## pyroxene-type BiGaO3
DFT (PBEsol) results
volume per atom: 13.8 Å³/atom

## YNi4Ge [Cmmm, No. 65]
MACE-MPA-0 (machine-learned potential) results
volume per atom: 14.1 Å³/atom